crystal; system; functional; remark; result
N_O near the SiO₂/Al₀.₂₅Ga₀.₇₅N polar-face interfaces; 5.5 Å into the amorphous SiO2 from interface 2, the N face, (000-1), of Al0.25Ga0.75N against SiO2, at a site bonded to 2 Si; HISS; "one site in one model; the same calculation in HSE06 missed its lab check"; transition level above valence band of Al0.25Ga0.75N (+1/0) 2.81 eV
hydroxylated m-HfO₂(1̄11) with 2.3 terminal and 2.3 bridging OH groups per nm²; band of the symmetric Mo-O stretch of O bonded to Hf and Mo (one mode per cell) at the reacting site before the step O-H* + O-MoO2Cl* → (O)2MoO2* + HCl (earlier: MoO2Cl2 binds at O-H and loses Cl as HCl), 1.3 nm² cell; r2SCAN+rVV10; other bonds also changed, which the equation doesn't show; "mean length of the stretching bonds 1.762 Å; Cartesian force constant between the bond's two atoms (along the bond) 33.3 eV/Å²"
hexagonal La₂O₃; substitutional hafnium impurity at the lanthanum site complexed with a substitutional hafnium impurity at the lanthanum site, charge -1, spin 1/2, about C1 symmetry; HSE; "this charge is never the stable one; the cell is far too small for this state"; "net spin on all the Hf atoms 0.01 electrons; net spin on all the La atoms 0.53 electrons; net spin on all the O atoms 0.46 electrons"
H₃PO₄-induced splitting of Si(OH)₂F-OSiH₃ (SiO₂ model cluster) at its Si–O bond under aqueous conditions; 1 further explicit water, etchant at 1 mol/L, associative path; r2SCAN-D4/SMD//B3LYP-D4; "this method missed its lab check; in ωB97M-V/SMD it lies below a neighboring minimum, so is no barrier from that side"; Gibbs energy of the third transition state relative to the separated reactants (Si-O breaks, 25 °C) 49.4 kJ/mol